DFT results

- polar o-phase (Pca21) Hf₀.₅Zr₀.₅O₂ (101) film with 6 layers of metal ions and vacuum on both sides, spontaneous polarization along c, Hf and Zr on alternating atomic planes, 1 F⁻ per 37 Å² added at the positive surface with an equal number of O exchanged for F at the negative one: one-shot HSE06 on r²SCAN+rVV10 orbitals and geometries (remark: not checked against measurements; the k-mesh can miss a band edge) ionisation energy (polarization's positive face) 7.88 eV, ionisation energy (polarization's negative face) 8.20 eV, electron affinity (polarization's positive face) 2.57 eV, electron affinity (polarization's negative face) 2.90 eV, theoretical band gap (counting any surface states) 5.30 eV
- polar o-phase (Pca21) HfO₂ (100) film with 4 layers of metal ions and vacuum on both sides, polar axis along c, clean surfaces: one-shot HSE06 on r²SCAN+rVV10 orbitals and geometries (remark: this method missed its lab check; the k-mesh can miss a band edge) ionisation energy (from the bulk band edge, mean of both faces) 8.70 eV
- unsupported (100) nanosheet comprising 2 cationic layers of orthorhombic Pbcn-ZrO₂, Miller indices referred to a 5.0 × 5.6 × 5.2 Å cell, clean surface: HSE06 on r²SCAN+rVV10 geometries (remark: not checked against measurements; the Pbcn crystal isn't quite a minimum; the film left that phase as it relaxed, and what it became depends on the search; the k-mesh can miss a band edge) ionisation energy (mean of both faces) 7.63 eV, electron affinity (mean of both faces) 1.99 eV, theoretical band gap (counting any surface states) 5.64 eV